Calculated properties

RPBE//rev-vdW-DF2 predicts that the reaction Al(CH3)2* → Al(CH3)* + CH3* on Al/Ru-terminated RuAl(110) (remark: no saddle, as the path falls straight to the products) has a top of the proposed energy profile, referenced to the adsorbed reactant of 0.00 eV.